[r2SCAN+D3(BJ)-ATM] Au4Ag7Sb [C2/m, #12], neutral vacant Ag site (site 3 of 4), vs. pure elements, 36 atoms/cell: formation energy = 0.3 eV
[DFT (r2SCAN)] Ga3Al2N2Sb3(010) surface [Cm, #8], 5.7 Å slab: electron affinity = 4.3 eV
[r2SCAN+D3(BJ)] Y2SSe2 [Cmcm]: calculated largest E_g near the Fermi energy = 0.863 eV, calculated gap between the highest occupied and lowest unoccupied levels = 0.863 eV
[optB86b-vdW] NiB2O4 (nickel metaborate) [C2/c, #15], O-site Br (site 1 of 2), 3.12% Br substitution (remark: not the ground state): net spin magnetization integrated over the cell = 15 μ_B, max. atomic spin moment m_s = 1.590 μ_B
[DFT-PBEsol] Ag3CuCo2Sn2 [R-3m, #166], Cu-site Zn, site fraction 1/4: a-axis length = 4.402 Å, lattice parameter c = 21.98 Å, average bond length at the dopant site (8 nearest neighbors) = 2.625 Å, per-atom volume change ΔV/V_0 = 0.552 %
[hybrid DFT (HSE06)] HgZn4SSe4 [R3m, #160], Se-site As (site 1 of 4), site fraction 1/12 (remark: doubtful: the k-mesh, or the interpolation on it, may be too coarse): calculated largest E_g near the Fermi energy = 1.155 eV
[DD-RSH-CAM] LiSr3TaO6 [R-3c], neutral Li-on-Ta antisite, 44-atom cell (remark: doubtful): calculated largest E_g near the Fermi energy = 3.707 eV
[hybrid DFT (HSE06)] BaCa3Pd8 [P3m1, #156], Ca-site La (next to 4 Ca and 12 Pd), site fraction 1/9 (remark: doubtful: it includes the strain energy of another functional's geometry): energy of substitution = -0.6 eV
[hybrid DFT (HSE06)] Lu2Te3 [Fddd], (100) surface, 8.4 Å film: electron affinity = 3.8 eV
[rVV10] TaMo3Se4Te4 [Cm], neutral Mo vacancy (site 1 of 3), 24-atom cell, from the pure elements: formation energy = 3.1 eV
[HSE06+D3(BJ)] TaNb2WS8 [R3m, #160], neutral Ta-on-Nb antisite (site 2 of 2), vs. pure elements, 36 atoms/cell (remark: doubtful: it includes the strain energy of another functional's geometry): formation energy = -0.1 eV
[r2SCAN+SOC] HfZr2TaN4 [P3m1], neutral Hf vacancy, 32-atom cell: density of states within about 0.4 eV of the Fermi energy = 0.232 states/eV per atom